DFT results

1. amorphous indium-zinc oxide (1:2 In:Zn), Zn atom (bonded to 4 O; 3.50 Å from the defect) at an O vacancy holding one H (charge +1; as H on metal; the missing O was bonded to 2 In and 1 Zn; nearest metals Zn at 1.8 Å, In at 2.0 Å, In at 2.3 Å, In at 3.2 Å and Zn at 3.5 Å): LAK on r2SCAN geometries (remark: such values missed their lab check; a learned potential made the glass) C_Q (e²qQ/h) of ⁶⁷Zn -23.5 MHz
2. amorphous gallium-zinc oxide (1:1 Ga:Zn), Zn atom (bonded to 4 O at 1.91 to 2.05 Å), defect-free, melt-quenched sample 7: LAK on r2SCAN geometries (remark: such values missed their lab check; a learned potential made the glass) C_Q (e²qQ/h) of ⁶⁷Zn 17.4 MHz
3. amorphous gallium-zinc oxide (1:5 Ga:Zn), Zn atom (bonded to 3 O; to 4 O without the defect; 2.68 Å from the defect) at an O vacancy holding two H (charge +2; as one H on metal and a hydroxyl; the missing O was bonded to 4 Zn; nearest metals Zn at 1.9 Å, Zn at 2.0 Å, Zn at 2.4 Å, Zn at 2.7 Å and Zn at 3.5 Å): DFT (r2SCAN) (remark: such values missed their lab check; a learned potential made the glass) C_Q (e²qQ/h) of ⁶⁷Zn 49.8 MHz, electric field gradient asymmetry parameter 0.44
4. amorphous indium-zinc oxide (1:3 In:Zn), Zn atom (bonded to 4 O; 3.35 Å from the defect) at an O vacancy holding two H (charge 0; as two H on metals; the missing O was bonded to 4 Zn; nearest metals Zn at 1.7 Å, Zn at 2.0 Å, Zn at 2.5 Å, Zn at 3.1 Å and Zn at 3.4 Å): DFT (r2SCAN) (remark: such values missed their lab check; a learned potential made the glass; includes a lasting rearrangement of the glass) C_Q (e²qQ/h) of ⁶⁷Zn -19.1 MHz, electric field gradient asymmetry parameter 0.51
5. amorphous indium-zinc oxide (1:5 In:Zn), Zn atom (bonded to 4 O; 2.41 Å from the defect) at interstitial H (charge -1; as a hydroxyl; nearest metals Zn at 2.4 Å, Zn at 2.4 Å, Zn at 2.5 Å, Zn at 2.6 Å and Zn at 2.6 Å): DFT (r2SCAN) (remark: such values missed their lab check; a learned potential made the glass; it may ionize in a larger cell; metals trap two of the electrons, and in HSE06 such forms are almost never as stable as charge +1; includes a lasting rearrangement of the glass) C_Q (e²qQ/h) of ⁶⁷Zn -25.1 MHz, electric field gradient asymmetry parameter 0.88
6. amorphous Ga-Zn oxide (Ga:Zn = 1:2), Zn atom (bonded to 4 O; 2.94 Å from the defect) at an O vacancy with one H 3.9 Å away (charge -1; as H on metal; the missing O was bonded to 1 Ga and 3 Zn; the metals nearest to the vacant site are Zn at 1.5 Å, Zn at 1.6 Å, Zn at 1.8 Å, Zn at 2.0 Å and Zn at 3.3 Å): HSE06 on r2SCAN geometries (remark: such values missed their lab check; a learned potential made the glass; metals trap two of the electrons, and in HSE06 such forms are almost never as stable as charge +1) C_Q (e²qQ/h) of ⁶⁷Zn 27.1 MHz
7. amorphous indium-zinc oxide (1:1 In:Zn), Zn atom (bonded to 4 O at 1.91 to 2.10 Å), defect-free, melt-quenched sample 7: r2SCAN with semicore states (remark: such values missed their lab check; a learned potential made the glass) C_Q (e²qQ/h) of ⁶⁷Zn 25.9 MHz
8. a-InGaZnO₄ (cooling rate 3 K/ps), Zn atom (bonded to 5 O; 3.16 Å from the defect) at interstitial H (charge +1; as a hydroxyl; nearest metals Ga at 2.4 Å, Zn at 2.5 Å, In at 2.6 Å, In at 3.1 Å and Zn at 3.1 Å): LAK on r2SCAN geometries (remark: such values missed their lab check; a learned potential made the glass) C_Q (e²qQ/h) of ⁶⁷Zn -33.2 MHz
9. amorphous In-Ga-Zn oxide (In:Ga:Zn = 3:1:1), Zn atom (bonded to 4 O; 2.25 Å from the defect) at interstitial H (charge +1; as a hydroxyl; nearest metals Zn at 2.2 Å, In at 2.4 Å, In at 2.6 Å, Ga at 2.6 Å and In at 2.9 Å): HSE06 on r2SCAN geometries (remark: such values missed their lab check; a learned potential made the glass) C_Q (e²qQ/h) of ⁶⁷Zn 21.7 MHz